DFT results

| compound | space group | case | functional | remark | result |
|---|---|---|---|---|---|
| perovskite BaTiO₃:Ca (3 Ca_Ba per 8 f.u.) | - | single quasi-random supercell, zero stress | PBEsol | not checked against measurements; the perovskite cell's tilts and polarity may come from its cation order | energy relative to 0.625 perovskite BaTiO3 + 0.375 perovskite CaTiO3 129.6 meV per formula unit |
| TiNiGe | Pnma | r2SCAN structure, axes b < a < c | r2SCAN + spin-orbit coupling + Boltzmann transport with a constant mean free path | the same calculation in r2SCAN missed its lab check; so anisotropic that a polycrystal's value can lie far from the mean | ordinary weak-field Hall coefficient at 295 K (negative if electron-like) (field along a) -153 ×10⁻¹⁰ m³/C; ordinary weak-field Hall coefficient at 295 K (negative if electron-like) (field along b) 56.5 ×10⁻¹⁰ m³/C; ordinary weak-field Hall coefficient at 295 K (negative if electron-like) (field along c) 70.1 ×10⁻¹⁰ m³/C; ordinary weak-field Hall coefficient at 295 K (negative if electron-like) (averaged over directions) -8.80 ×10⁻¹⁰ m³/C |
| a-In-Zn-O (cation ratio In:Zn = 5:1) | - | In atom (bonded to 6 O at 2.14 to 2.39 Å), pristine, quenched model 2 | LAK on r2SCAN geometries | such values missed their lab check, which had only other elements; a learned potential made the glass; the sign means little, as η is near 1 | quadrupole coupling C_Q of ¹¹⁵In -116 MHz |
| amorphous SiO₂ with a surface OH concentration of 4.1 × 10¹⁴ cm⁻² | - | etch step (*O)2Si(OH)2 + HCOOH(g) → (*O)Si(OCHO)(OH)2 + *OH (HCOOH breaking the Si-O back bond; once the site has reacted with 1 H2O), four-coordinate Si site, Si-O = 1.61/1.63/1.63/1.63 Å in the initial state, 1.63 Å bond dissociates, 1.45 nm² periodic cell | rev-vdW-DF2//r2SCAN+rVV10 | not checked against measurements; one patch of a glass that a learned potential made; one site of one small amorphous model; the surface is metastable, as it has a lower form | adsorption energy before reaction (negative if bound) -0.81 eV; reaction energy (from the separated reactants to the product) 0.02 eV; reaction energy (from the separated reactants to the product, at the best site found) -0.20 eV |
| 2-atom palladium nucleus on clean θ-TaN(0001) (Ta-terminated) | - | most favorable adsorption geometry found, cluster unreacted with the surface | RPBE | the same calculation in r2SCAN+rVV10 missed its lab check | binding energy per atom against isolated adatoms (positive if bound) -0.05 eV; energy to detach one atom as an isolated adatom -0.09 eV; binding energy per atom against free atoms (positive if bound) 4.29 eV |
| one absorbed water molecule (undissociated or split into a hydroxyl pair) in amorphous InGaZnO₄ prepared at a cooling rate of 270 K/ps | - | at a site beside a void where it rests at charge 0 as two hydroxyls, with O bonded to Ga at 1.97 Å, In at 2.31 Å, In at 2.33 Å, and O bonded to Ga at 1.94 Å, In at 2.22 Å | HISS | a learned potential made the glass; not checked against measurements, and a related check on crystals missed; one site in one model | energy as two hydroxyls less that as the whole molecule -0.50 eV |
| wurtzite GaN doped with 41.7% Y on the cation sites | - | fully relaxed, one Ga₂₈Y₂₀N₄₈ SQS, uniform switching through the layered hexagonal (P6_3/mmc) structure | r²SCAN | not checked against measurements | switching barrier 184.6 meV per formula unit; energy of the reversed state relative to the start, with the dopants left in place -8.1 meV per formula unit |
| wurtzite ZnO | No. 186 | ruthenium atom occupying a zinc lattice site, charge +3, spin 1/2, about Cs symmetry, nucleus: Zn with 4 O at 1.96 to 2.08 Å, 3.42 Å from the atom with the most spin | HSE06 | the isotropic part lacks core polarization | isotropic ⁶⁷Zn hyperfine coupling a 3.19 MHz; axial ⁶⁷Zn hyperfine coupling b (A∥ = a + 2b) 0.83 MHz |
| SiH(NH₂)⁺ + NH₂⁻ channel in the electron-impact ion-pair dissociation of gas-phase SiH(NH₂)₂ | - | - | ωB97M-V//ωB97X-D3(BJ) | not checked against measurements | thermochemical threshold energy at 0 K 10.47 eV |
| P21/c ZrO₂ co-doped with 12.5% La and 6.25% Ti on the cation sublattice, charge-compensated by vacancies on 3.12% of O sites | - | no applied stress, one SQS realization with cell contents Zr₂₆La₄Ti₂O₆₂ | r²SCAN | not checked against measurements | mean optical permittivity 4.85 |
| a bilayer of α-In2Se3 (fourfold side down) on α-In2Se3 (fourfold side up) sliding from AcBbA BcCaB to AcBbA CaAbC stacking | - | at +4% biaxial strain, sites lettered from the bottom, anions in capitals | rev-vdW-DF2 | not checked against measurements; sensitive to the choice of valence shells; a change to the β form may be easier than sliding | sliding barrier 27.43 meV per unit cell; sliding barrier per area 1.780 meV/Å² |
| bare MgO(100) surface | - | surface O atom (bonded to 4 Mg, and to Si of the adsorbate; 0.5 Å above the adsorbate-free surface's top heavy atom) beside reacted SiMe3Cl (split into C3H9Si (on O) and Cl (on Mg)), coverage = 0.71/nm2 | r2SCAN+rVV10 | other products may be lower | shortest bond length O-Mg 2.26 Å; longest bond length O-Mg 2.31 Å; bond length O-Si (to the adsorbate) 1.69 Å |
| aqueous [RuO2F2(H2O)] | - | trigonal bipyramidal, triplet | ωB97M-V/SMD//B3LYP-D4 with no outer waters | - | lowest Wiberg bond order from Ru to F 0.47; highest Wiberg bond order from Ru to F 0.51; lowest Wiberg bond order from Ru to oxo 1.57; highest Wiberg bond order from Ru to oxo 1.58; Wiberg bond order from Ru to water 0.29 |
| Si–N bond cleavage in the silicon nitride cluster model Si(NHSiH₃)₂(OH)-NHSiH₃ by HF with acetic acid in aqueous solution | - | associative mechanism, 3 additional explicit waters, preformed etchant complex at 1 mol/L | PBE0-D3(BJ)/SMD//B3LYP-D4 | this method missed its lab check; ωB97M-V's Si-N barriers are far below those from measured etch rates | Gibbs energy barrier at 25 °C (largest rise from the reactants or any minimum reached first) 42.1 kJ/mol; log10 of the Eyring rate per bond in s⁻¹ (25 °C, 1 mol/L of preassociated etchant) 5.4 |
| gas-phase dissociative ionization e⁻ + WCp(CO)2(NO) → WCp(CO)(NO) + CO⁺ + 2 e⁻ | - | - | ωB97M-V//ωB97X-D3(BJ) | not checked against measurements; a ground state's spin is unsure | thermochemical threshold energy at 0 K 16.72 eV |
| O at the Σ9 symmetric tilt boundary with GB plane (114) and tilt axis [11̄0] in bcc Mo | - | solute concentration at the boundary of 1 atom/0.84 nm² | r²SCAN | only its sign was checked against measurements | Rice-Wang change in the work of separation per solute atom (negative if embrittling) (solute at its most stable site on either fracture surface) -1.75 eV; change in the work of separation per area (solute at its most stable site on either fracture surface) -0.33 J/m² |
| hexagonal Si₃N₄ | No. 176 | brittle cleavage on a (101̄0) plane containing an interstitial hydrogen layer, β-Si₃N₄ prototype, Γ_H = 4.53 nm⁻² or 1 per primitive cell of the fracture plane, cell charge q = 0, fracture through the 1.24 Å interlayer gap, two Si-terminated faces | PBEsol on rescaled r2SCAN geometries | not checked against measurements; may be of another magnetic state | change in the rigid work of separation per H atom (from the pure crystal's) -1.99 eV; peak traction (in rigid separation, estimated at r2SCAN's peak opening) 47.1 GPa; relative change in the peak traction (from the pure crystal's, estimated at r2SCAN's peak opening) -12.4 % |
| orthorhombic NiAl₃ | No. 62 | antisite nickel on the aluminum sublattice, Al 4c site | RPBE + defect scattering theory | not checked against measurements | residual resistivity in the dilute limit (averaged over directions) 19.6 μΩ cm per at.% |
| hexagonal Ru | No. 194 | open [11̄00] step on the (0001) surface, non-reconstructed (112̄8) vicinal with single-height steps separating terraces of width 5.4 Å, per-step average over the alternating pair | r2SCAN+rVV10 on rescaled PBEsol geometries | run without spin, though a magnetic state lies lower; such dipoles came out smaller than the few measured ones | step dipole moment per period (positive if it lowers the work function) 0.399 D |
| monoclinic HfO2 | P21/c | Ti on Hf's site, in its lowest form at each charge | HSE06 | the supercell may bias an open shell's anisotropy; not checked against measurements | lowest principal value of the elastic dipole (positive if it expands the crystal) (charge +1, Fermi level at the valence band top) -10.9 eV; middle principal value of the elastic dipole (positive if it expands the crystal) (charge +1, Fermi level at the valence band top) -5.4 eV; highest principal value of the elastic dipole (positive if it expands the crystal) (charge +1, Fermi level at the valence band top) -4.2 eV |
| CaIrSi3 | I4mm | r2SCAN structure | r²SCAN | - | product ρλ of resistivity and mean free path (constant mean free path, along a) 17.3 ×10⁻¹⁶ Ω m²; product ρλ of resistivity and mean free path (constant mean free path, along c) 13.1 ×10⁻¹⁶ Ω m²; product ρλ of resistivity and mean free path (constant mean free path, from the conductivity's mean over directions) 15.6 ×10⁻¹⁶ Ω m² |
| silicon nitride wet-etch step in which H2O cleaves the Si-N bond of the model cluster Si(NHSiH₃)(NH₂)₂-NHSiH₃ in aqueous solution | - | associative route in pure H₂O, 3 explicit waters in addition to the reactants | ωB97M-V/SMD//B3LYP-D4 | this method missed its lab check | Gibbs energy of the product complex relative to the separated reactants (25 °C) -33.4 kJ/mol |
| gas-phase dissociative electron attachment e⁻ + GaMe3 → GaMe2⁻ + CH3 | - | - | B2GP-PLYP-D3(BJ)//ωB97X-D3(BJ) | not checked against measurements | thermochemical threshold energy at 0 K 2.24 eV |
| a-In-Ga-O (cation ratio In:Ga = 1:1) | - | In atom (bonded to 6 O; 3.53 Å from the defect) at interstitial H (charge +1; as a hydroxyl; nearest metals Ga at 2.4 Å, In at 2.7 Å, Ga at 2.8 Å, In at 2.9 Å and In at 3.1 Å) | r²SCAN | not checked against measurements; a learned potential made the glass; includes a lasting rearrangement of the glass; without the cell's charged background, about 0.2 eV higher per unit of positive charge; with the core hole its sign may differ | initial-state In 1s binding-energy shift (relative to its element's mean in the defect-free film) -0.18 eV; initial-state In 1s binding-energy shift (relative to the same atom without the defect) 0.14 eV |